Simulation summary

Within r2SCAN meta-GGA, CaRu2Zn3 intermetallic (P6/mmm, #191) is found to have a formation energy from the elements of -0.1 eV atom⁻¹.

Gd2CuAuGe2 (gadolinium copper gold germanide) (Pmc21, #26) was studied in r2SCAN meta-GGA, where its formation energy from the elements equals -0.8 eV atom⁻¹.

Pu2C3-type lanthanum sesquicarbide was studied in r2SCAN meta-GGA, where its formation energy from the elements equals -0.3 eV atom⁻¹.

B1 K1 S3 (P21/c, #14) was studied in r2SCAN meta-GGA, where its formation energy from the elements equals -0.8 eV atom⁻¹.